compound  symmetry  system  theory  remark  result
HfSiO4  I41/amd, #141  P replacing Si neighboring P replacing Si, charge 0, C1 symmetry, atom: the defect's P with the longer distance to its nearest O, with 3 O and 1 Si as neighbours  r²SCAN  the structure may be metastable in r2SCAN  largest eigenvalue of the on-site force-constant matrix (all other atoms held fixed) 59.8 eV/Å²; self-force constant along the middle principal axis with the rest of the lattice frozen 39.0 eV/Å²; lowest eigenvalue of the single-atom Hessian (all other atoms frozen) 36.3 eV/Å²
4H-SiC  P63mc, #186  Si-site vacancy neighboring Al replacing Si, Si_h–Si_k site pair, M(q = -1) = 2 μ_B, M(q = -2) = 3 μ_B  DD-r2SCAN  the same atoms are lower as another defect; the spin is unsure; may be a broken-symmetry spin state; the pair isn't bound at some charges; such values missed their lab check  classical (Franck-Condon) emission energy for radiative electron capture at charge -1 1.37 eV; vertical absorption energy for exciting an electron from the defect at charge -2 to the conduction band 1.85 eV; vertical emission energy for radiative hole capture at charge state -2 1.65 eV; vertical optical transition energy for hole ionization at q = -1 2.13 eV